DFT results

Ru5Sc4Ta (space group #123) was studied in r2SCAN meta-GGA, where its number of 3d electrons per scandium atom in filled states equals 1.8, its Sc 3d-band center vs. E_F (occupied states) equals -1.86 eV, its number of 5d electrons per tantalum atom in filled states equals 3.7, its Ta 5d-band center vs. E_F (occupied states) equals -3.20 eV, its number of 4d electrons per ruthenium atom in filled states equals 7.5 and its Ru 4d-band center vs. E_F (occupied states) equals -1.99 eV.

CoF4K2 (space group #12) was studied in r²SCAN+U, where its highest spin moment in any atom-centred sphere equals 2.62 Bohr magnetons.

Within r²SCAN+U, Bi2FeTiO6 (space group C2/c) is found to have a magnetic moment per atom of 0.00 μ_B/atom.

Within r2SCAN meta-GGA, AmLi2N2 (space group #164) is found to have a magnitude of m_s(Am) with SOC of 4.82 Bohr magnetons, a magnitude of m_s(N) with SOC of 0.27 Bohr magnetons and a total spin magnetic moment with spin-orbit coupling of 4.85 μB per formula unit.